DFT results

[DFT (PBEsol)] La2AgCu3 in Pmm2: resistivity ρ at 300 K = 25 μΩ cm
[DFT (PBEsol)] NbPdGe in I4/mmm: resistivity ρ at 300 K = 53 μΩ cm
[r2SCAN meta-GGA] Al₆PdY₂ in P3̄m1, no. 164: resistivity ρ at 300 K = 30 μΩ cm
[DFT (PBEsol)] PtTi₂N in R3̄m, no. 166, in the Ti₂RhN lattice: resistivity ρ at 300 K = 22 μΩ cm
[DFT (PBEsol)] Rh₃La₂Ge in R3̄m, no. 166, in the Y₂Rh₃Ge lattice: resistivity ρ at 300 K = 25 μΩ cm
[DFT (PBEsol)] Al₄Rh₃Cu in Pmmm, no. 47: resistivity ρ at 300 K = 13 μΩ cm
[r2SCAN meta-GGA] Zr₄N₃O in Cmmm, no. 65: resistivity ρ at 300 K = 29 μΩ cm
[r2SCAN meta-GGA] YNi2Ge2 in I4/mmm: resistivity ρ at 300 K = 23 μΩ cm
[DFT (PBEsol)] MoTiN₂ in Amm2, no. 38 (remark: doubtful): resistivity ρ at 300 K = 31 μΩ cm
[r2SCAN meta-GGA] Ti2InS in R3m: resistivity ρ at 300 K = 42 μΩ cm
[DFT (PBEsol)] WIr2Ga in P4/mmm: resistivity ρ at 300 K = 10 μΩ cm
[DFT (PBEsol)] TaYB₄ in P6/mmm, no. 191, in the YVB₄ lattice: resistivity ρ at 300 K = 6 μΩ cm
[DFT (PBEsol)] Al₂Mo₃Ru₃ in R32, no. 155: resistivity ρ at 300 K = 54 μΩ cm
[r2SCAN meta-GGA] fcc iridium, (111) biaxial strain, ε = -1.6%: resistivity ρ at 300 K = 4 μΩ cm; vs observed: unstrained Ir (ccp, Fm-3m): resistivity 4.71 μΩ cm (273 K)
[DFT (PBEsol)] V₃HfSi₂C₂ in P3m1, no. 156: resistivity ρ at 300 K = 36 μΩ cm
[r2SCAN meta-GGA] Zr2CO in R-3m, +0.5% uniaxial strain along [0001]: resistivity ρ at 300 K = 17 μΩ cm
[r2SCAN meta-GGA] YScNi2Al4 in Amm2: resistivity ρ at 300 K = 21 μΩ cm
[r2SCAN meta-GGA] Cu₅Y in F4̄3m, no. 216: resistivity ρ at 300 K = 34 μΩ cm
[DFT (PBEsol)] ZnAuIrZr in I4̄m2, no. 119 (remark: doubtful): resistivity ρ at 300 K = 51 μΩ cm
[DFT (PBEsol)] Hf₃CN₂ in Immm, no. 71, in the Ti₃CN₂ lattice: resistivity ρ at 300 K = 6 μΩ cm
[DFT (PBEsol)] TiMoCN in P31m, on the lattice of HfMoCN: resistivity ρ at 300 K = 119 μΩ cm
[r2SCAN meta-GGA] SnLaN in P4/nmm, no. 129 (remark: doubtful): resistivity ρ at 300 K = 62 μΩ cm
[DFT (PBEsol)] PdSrP in P6₃/mmc, no. 194: resistivity ρ at 300 K = 29 μΩ cm
[r2SCAN meta-GGA] IrPdGe₂ in Pmc2₁, no. 26: resistivity ρ at 300 K = 24 μΩ cm
[DFT (PBEsol)] SnAuMg in F4̄3m, no. 216, in the MgCuSn lattice: resistivity ρ at 300 K = 5 μΩ cm
[DFT (PBEsol)] Cu2Sn in P4/nmm: resistivity ρ at 300 K = 6 μΩ cm
[DFT (PBEsol)] TiNbGe2Si2 in C2: resistivity ρ at 300 K = 13 μΩ cm
[r2SCAN meta-GGA] TiTaPtAl3 in Amm2: resistivity ρ at 300 K = 19 μΩ cm
[r2SCAN meta-GGA] NbTa2Mo5 in I4/mmm: resistivity ρ at 300 K = 5 μΩ cm
[r2SCAN meta-GGA] CuScGe in P6̄2m, no. 189 (remark: doubtful): resistivity ρ at 300 K = 39 μΩ cm
[r2SCAN meta-GGA] Ti2Si in I4/mcm: resistivity ρ at 300 K = 26 μΩ cm
[DFT (PBEsol)] Ga₂Al₂Ba in I4/mmm, no. 139: resistivity ρ at 300 K = 27 μΩ cm